AgVO3 (R3c) by DFT (r2SCAN) -> electronic contribution to the dielectric constant from r2SCAN 7.19
wurtzite-derived magnesium germanium nitride by DFT (r2SCAN) -> electronic contribution to the dielectric constant from r2SCAN 4.64
ZnCoAlO₄ (Imma, orthorhombic) by DFT (r2SCAN) -> electronic contribution to the dielectric constant from r2SCAN 4.70
ZnGa₂SiN₄ (I4̄2m, tetragonal) by DFT (r2SCAN) -> electronic contribution to the dielectric constant from r2SCAN 5.12